First-principles data

Within HISS, a 2D form of InGa3TeSe3 in Cm (layer count 2) (remark: doubtful) is found to have an ionization potential (IP) of 6.05 eV.
Within optB88-vdW, a (100)-oriented surface of tantalum niobium oxide (TaNb2O6) in P42/mnm (9.8 Å slab) is found to have an ionization potential (IP) of 5.14 eV.
Within DFT (PBEsol), a (010)-oriented surface of indium mercury selenide (In4HgSe3) in Pmn21 (8.0 Å slab) is found to have an ionization potential (IP) of 4.11 eV.
Within MS2, a (100)-oriented surface of CdHg2STe2 in Cmc21 (13.3 Å slab) is found to have an ionization potential (IP) of 5.42 eV.
The (010) surface of In4NP2As in Cm (10.1 Å film) was studied in DFT (r2SCAN), where its ionization potential (IP) equals 5.23 eV.
A (110)-oriented surface of AgP3O8 in C2/m (4.1 Å slab) was studied in mBEEF, where its ionization potential (IP) equals 7.40 eV.
A (100)-oriented surface of barium magnesium phosphide (Ba2MgP2) in Cmc21 (8.9 Å slab) was studied in DFT (PBEsol), where its ionization potential (IP) equals 3.25 eV.
Within r2SCAN+D3(BJ), a 2D form of Mg3H4Si2O9 in P31m (layer count 2) (remark: doubtful) is found to have an ionization potential (IP) of 0.77 eV.
A (100)-oriented surface of Sr2HgAsSb in Cmc21 (9.2 Å slab) was studied in DFT (r2SCAN), where its ionization potential (IP) equals 4.33 eV.
Within DFT (r2SCAN), a (11-20)-oriented surface of magnesium copper arsenide (MgCuAs) in P3m1 (6.2 Å slab) is found to have an ionization potential (IP) of 4.78 eV.
Within DFT (r2SCAN), a (10-11)-oriented surface of strontium osmium oxide (SrOs2O6) in P-31m (3.4 Å slab) is found to have an ionization potential (IP) of 4.47 eV.
A (111)-oriented surface of K2PtCl6-type rubidium hexachlorohafnate (17.5 Å slab) was studied in r2SCAN+rVV10, where its ionization potential (IP) equals 7.18 eV.
A (001)-oriented surface of cesium vanadium selenide (CsVSe2) in C2/c (8.0 Å slab) was studied in hybrid DFT (HSE06), where its ionization potential (IP) equals 5.07 eV.
A (010)-oriented surface of Cd3SeTe2 in Cc (20.2 Å slab) was studied in SOGGA, where its ionization potential (IP) equals 5.26 eV.
Within DFT (LDA), a (100)-oriented surface of Sc4GeO8 in C2/m (15.1 Å slab) is found to have an ionization potential (IP) of 8.23 eV.
A (010)-oriented surface of AgInSTe in Cc (4.3 Å slab) was studied in hybrid DFT (HSE06), where its ionization potential (IP) equals 6.21 eV.
Within rVV10, a 2D form of InGa3Se3S is found to have an ionization potential (IP) of 5.98 eV.
A (11-20)-oriented surface of Al4P3As in P3m1 (9.7 Å slab) was studied in DFT (r2SCAN), where its ionization potential (IP) equals 5.88 eV.
Within r2SCAN+rVV10, a (001)-oriented surface of lanthanum chromium sulfide (LaCrS3) in Pnma (6.5 Å slab) is found to have an ionization potential (IP) of 4.96 eV.
Within hybrid DFT (HSE06), a thin film exposing the (010) face of MgSiPAs (~8 Å thick ({110} of the parent tetragonal lattice)) is found to have an ionization potential (IP) of 5.68 eV.
Within hybrid DFT (HSE06), a thin film exposing the (100) face of PtSiS (~9 Å thick, outermost S replaced by Te) is found to have an ionization potential (IP) of 5.02 eV.
A (100)-oriented surface of dicalcium stannate in Pbam (5.7 Å slab) was studied in hybrid DFT (HSE06), where its ionization potential (IP) equals 6.16 eV.
A (110)-oriented surface of beryllia in F-43m (13.4 Å slab) was studied in hybrid DFT (HSE06), where its ionization potential (IP) equals 8.39 eV.
Within DFT (PBEsol), the (110) surface of In6HgTe4 in P-1 (8.1 Å film) is found to have an ionization potential (IP) of 4.59 eV.
A (11-20)-oriented surface of SrZrPI in R3m (8.1 Å slab) was studied in HSE12s (remark: doubtful: this k-mesh is coarse for a metal), where its ionization potential (IP) equals 2.33 eV.
A 2D form of silicon monotelluride in Cmc21 (layer count 2) was studied in rev-vdW-DF2, where its ionization potential (IP) equals 4.47 eV.
The (100) surface of Cd2ZnSeTe2 in Cmc21 (19.8 Å film) was studied in DFT (PBEsol), where its ionization potential (IP) equals 5.33 eV.
A 2D form of Zr2Se3Te was studied in HISS+SOC, where its ionization potential (IP) equals 5.83 eV.
A thin film exposing the (001) face of calcium magnesium sulfide (CaMgS2) (film thickness ~8 Å, plane indexed on the ordered lattice, Mn replacing the outermost Mg atoms) was studied in DFT (PBEsol), where its ionization potential (IP) equals 4.27 eV.
Within hybrid DFT (HSE06), a 2D form of Mo2SeTe3 in C2/m (layer count 2) is found to have an ionization potential (IP) of 5.43 eV.
Within DFT (r2SCAN), a (101)-oriented surface of RbSrCl2Br in P4/mbm (7.0 Å slab) (remark: doubtful: the cells may differ in a second way, such as a distortion that only some of them made, so their differences needn't come from the stated change) is found to have an ionization potential (IP) of 6.18 eV.
Within hybrid DFT (HSE06), the (11-20) surface of MgCd3Se3Te in P3m1 (8.7 Å film) is found to have an ionization potential (IP) of 6.16 eV.